DFT results

compound & space group & system & functional & remark & result \\
\hline
bare Si(100) slab with p(2×2) dimer buckling & - & surface Si atom (bonded to 3 Si, and to S of the adsorbate; 0.2 Å below the adsorbate-free surface's top heavy atom) beside reacted H2S (split into SH (on Si) and H (on Si)), surface concentration Γ = 0.85 nm⁻² & HSE06 ΔSCF on r2SCAN+rVV10 geometries & its lab check passed, but had no case like this; other products may be lower & core-level Si 2p3/2 binding energy (from the vacuum level of the adsorbate-free surface, calibrated to one measured line) 104.59 eV; core-level Si 2p3/2 binding-energy shift (relative to the substrate's own line) 0.30 eV \\
the gas-phase reaction La(iPrCp)3 + NH3 → La(iPrCp)2(NH2) + iPrCpH & - & - & ωB97M-V//PBE0-D3(BJ) & not checked against measurements & reaction enthalpy at 298 K 134.7 kJ/mol; Gibbs energy of reaction at 298 K and 1 bar 113 kJ/mol; Gibbs energy of reaction at 500 K and 1 bar 97 kJ/mol; Gibbs energy of reaction at 700 K and 1 bar 81 kJ/mol \\
gas-phase reaction ZnMe(OCH2CF3) → ZnMe + OCH2CF3 & - & - & PBE0-D3(BJ) & not checked against measurements & bond dissociation enthalpy at 298 K 367.6 kJ/mol; reaction entropy at 298 K and 1 bar 155 J/(mol K) \\
Si DB backed by three O atoms near the Si0.75Ge0.25(001)/SiO2 interface, Si0.75Ge0.25 strained to Si & - & 3.6 Å into the amorphous SiO2 from interface 2, total charge 0, reaction: Si-H + HF → Si-F + H2 & r2SCAN & one path at one site in one model; the products have a lower arrangement; only H's modes are counted; not checked against measurements & zero-point correction to the forward barrier (with hydrogen) -0.140 eV; zero-point correction to the forward barrier (with deuterium) -0.099 eV; zero-point correction to the reverse barrier (with hydrogen) 0.048 eV; zero-point correction to the reverse barrier (with deuterium) 0.034 eV; zero-point correction to the reaction energy (with hydrogen) -0.188 eV; zero-point correction to the reaction energy (with deuterium) -0.133 eV \\
vacuum-separated ZrO2 (100) slab containing 6 cation layers and constructed from the monoclinic structure (space group P21/c) & - & NH3 uptake: 2 per 28 Å² per face & one-shot HSE06 on r2SCAN+rVV10 orbitals and geometries & not checked against measurements; sensitive to the arrangement of H & change in ionisation energy from the bare film (from the bulk band edge, mean of both faces) -3.28 eV \\
alpha-cristobalite SiO2 (101) surface, single silanol coverage 4.9 /nm² & - & reaction O-HfCl3* + H2O → O-HfCl2(OH)* + HCl (co-reactant's ligand exchange; following O-H* + HfCl4 → O-HfCl3* + HCl; the grafted Hf is bonded to one O and one OH of the surface), 1.63 nm² surface cell & rev-vdW-DF2//r2SCAN+rVV10 & not checked against measurements & adsorption energy before reaction (negative if bound) -0.92 eV; reaction energy (from the separated reactants to the separated products) 0.23 eV; reaction energy (from the separated reactants to the separated products, at the best site found) 0.19 eV; reaction energy (from the separated reactants to the adsorbed products, before desorption) 0.03 eV; desorption energy of the gaseous product 0.20 eV \\
Al0.67Sc0.33N (wurtzite), Y content 16.7% of cation sites & - & (0001) film, -3% epitaxial strain, one Al24Sc16Y8N48 SQS supercell, single-domain state & PBEsol & not checked against measurements & elastic constant C11 251 GPa; elastic constant C12 152 GPa; elastic constant C13 131 GPa; elastic constant C33 196 GPa; elastic constant C44 67 GPa \\
m-Hf0.5Zr0.5O2 (space group P21/c) with substitutional Y at 6.25% and Gd at 6.25% of cation sites plus charge-compensating vacancies at 3.12% of O sites & - & stress-free, Hf14Zr14Y2Gd2O62 SQS supercell, one configuration & r2SCAN+rVV10 & not checked against measurements & mean optical permittivity 4.60 \\
elementary step (CH3)3CNH2(ad) → CH3C(CH3)CH3(ad) + NH2(ad) on ε-TaN(10-11) terminated by N atoms & - & - & r2SCAN+rVV10//rev-vdW-DF2 & the same calculation in rev-vdW-DF2 missed its lab check; further bonds break past the saddle & activation barrier from the adsorbed reactant 1.28 eV; energy of the transition state relative to the gas-phase reactant -0.87 eV \\
TiBr4 adsorbate on the clean (0001) surface of ruthenium & - & undissociated, 0.99 molecules/nm² & rev-vdW-DF2 & partly dissociated, with a bond stretched by over 18% & shortest bond from adsorbate Ti to surface Ru 2.39 Å \\
Bi4 cluster on Cu(111) & - & before reaction with the surface & RPBE & the same calculation in r2SCAN+rVV10 missed its lab check; a larger cell may hold a lower, longer shape & energy of the heaped or upright form less the flat-lying form 1.60 eV \\
Al(NMe2)3 adsorbed on bare C54-TiSi2(001) & - & undissociated, 0.64 molecules/nm² & r2SCAN+rVV10 & the thin slab distorts; the surface is metastable, as it has a lower form & net Bader charge on the adsorbate -0.04 e; work function change on adsorption -0.62 eV \\
CH3 adsorbed on the Mo(110) surface & - & - & rev-vdW-DF2 & this method missed its lab check on binding energies & harmonic free energy of adsorption at 10 Pa (200 °C) -1.45 eV; harmonic free energy of adsorption at 10 Pa (300 °C) -1.20 eV; harmonic free energy of adsorption at 10 Pa (400 °C) -0.96 eV \\
rhombohedral YOF & - & interstitial W & r2SCAN with HSE06 band edges & a lower state may be missing; an unsure finite-size correction & zero phonon line (electron capture at charge +3) 4.13 eV; relaxation energy (electron capture at charge +3) 0.80 eV; mean phonon energy (electron capture at charge +3) 59 meV; lower bound on the Huang Rhys factor (electron capture at charge +3) 13.5; classical barrier to nonradiative capture (electron capture at charge +3) 3.46 eV; emission width at 300 K (electron capture at charge +3) 0.57 eV \\
WO3 & P21/c & Sn-on-W substitution & r2SCAN & this charge state isn't settled & local moment on the Sn atom (charge +1, in its PAW sphere) -0.01 μB \\
amorphous In-Zn oxide (In:Zn = 1:2) & - & In atom (neighbours O at 2.14, 2.16, 2.17, 2.18, 2.22 and 2.28 Å; nearest metal Zn at 3.12 Å; 5.46 Å from the defect) at an O vacancy holding one H (charge 0; as H on metal; the missing O was bonded to 1 In and 3 Zn; nearest metals Zn at 2.0 Å, Zn at 2.2 Å, Zn at 2.3 Å, In at 2.4 Å and Zn at 2.7 Å) & r2SCAN & a learned potential made the glass; it may ionize in a larger cell; this form is never the stable one in HSE06 & net s spin on the atom (in its PAW sphere) 0.001 electrons; net p spin on the atom (in its PAW sphere) 0.000 electrons; net d spin on the atom (in its PAW sphere) 0.000 electrons \\
monoclinic HfO2 & P21/c & Ni-on-Hf substitution, charge +1, spin 1/2, about C1 symmetry, nucleus: Ni with 6 O at 1.84 to 2.06 Å, part of the defect, 1.95 Å from the atom with the most spin & PBEsol on HSE06 geometries & a lower, rearranged state exists; the ground state is unsure & net spin on the atom (in its Voronoi cell) 0.008 electrons \\
TiB2 & P6/mmm & interstitial O (O_i) diffusion, rate-limiting transition state for 3D diffusion, O adjacent to 2 B & r2SCAN & - & shortest O-B distance 1.36 Å; distance of O from the nearest ideal B site 0.96 Å; length of O's hop 1.46 Å \\
gas-phase dissociative ionization e⁻ + TaCl5(NCMe) → TaCl5 + MeCN⁺ + 2 e⁻ & - & NCMe: acetonitrile & PBE0-D3(BJ)//ωB97X-D3(BJ) & not checked against measurements & thermochemical threshold energy at 0 K 12.64 eV \\
B2 NiAl & Pm-3m & P-on-Al substitution & PBEsol & not checked against measurements & relaxation volume -2.0 Å³; slope of the formation energy with tensile biaxial strain in the (001) plane 15 meV/%; slope of the formation energy with tensile strain under uniaxial stress along [100] 4 meV/% \\
an extra Rh atom in amorphous Ta50N32O18 & - & relaxed from the largest voids, mean over sites & r2SCAN & not checked against measurements; a learned potential made the glass; the glass settled further at some sites & solution energy (against bulk Rh) -0.16 eV \\
one Cd atom on suspended graphene with a tetravacancy of one C and its three nearest neighbours, mono-H-terminated at all 6 rim atoms & - & - & rev-vdW-DF2 on r2SCAN+rVV10 geometries & not checked against measurements; assumes that the spin changes freely & barrier to pass through the sheet from where it lands 2.52 eV \\
gaseous YCl3(AsH3)⁺ & - & doublet, cation of: (arsine)trichloroyttrium & ωB97X-D3(BJ) & - & Y-Cl distance (center to ligand) 2.427 Å; Y-As distance 3.099 Å; As-Y-Cl angle 65 degrees; Cl-Y-Cl angle 103 degrees \\
reaction H2O + Ga(OH)2(OGaF(OH)(H2O))(H2O) → GaF(OH)2(H2O) + Ga(OH)3(H2O) in water & - & non-ionized species at 1 mol·L⁻¹ in pure water, solvent not modeled explicitly & ωB97M-V/SMD//B3LYP-D4 & checked against only a few measurements & Gibbs energy of reaction at 25 °C 33.9 kJ/mol; electronic energy of reaction 61.0 kJ/mol \\